freestanding (100)-oriented HfO2 thin film 6 cation layers thick, cut from the ferroelectric orthorhombic Pca2_1 phase, polar axis: c, biaxial strain: +1.5%, adsorbates: none by r2SCAN+rVV10 (remark: not checked against measurements; it may have no barrier to the lower form; only metastable) => cation layer 1 effective coordination number (layers numbered from the surface, mean of top and bottom) 4.9, cation layer 2 effective coordination number (layers numbered from the surface, mean of top and bottom) 6.1, cation layer 3 effective coordination number (layers numbered from the surface, mean of top and bottom) 6.5
freestanding (111)-oriented Hf0.5Zr0.5O2 thin film 3 cation layers thick, cut from the ferroelectric orthorhombic Pca2_1 phase, polar axis: c, ordering: alternate Hf and Zr planes, adsorbate loading per face: 4 H2O per 45 Å² by r2SCAN+rVV10 (remark: not checked against measurements) => effective coordination number (ECoN) of cation layer 1 from the positive polar face 6.5, effective coordination number (ECoN) of cation layer 2 from the positive polar face 6.5, effective coordination number (ECoN) of cation layer 3 from the positive polar face 6.7
free-standing (011) slab of monoclinic (P21/c) ZrO2 with 12 cation layers, clean surface by r2SCAN+rVV10 (remark: not checked against measurements) => cation layer 1 effective coordination number (layers numbered from the surface, mean of top and bottom) 5.2, cation layer 2 effective coordination number (layers numbered from the surface, mean of top and bottom) 6.4, cation layer 3 effective coordination number (layers numbered from the surface, mean of top and bottom) 6.8, cation layer 4 effective coordination number (layers numbered from the surface, mean of top and bottom) 6.7, cation layer 5 effective coordination number (layers numbered from the surface, mean of top and bottom) 6.8, cation layer 6 effective coordination number (layers numbered from the surface, mean of top and bottom) 6.7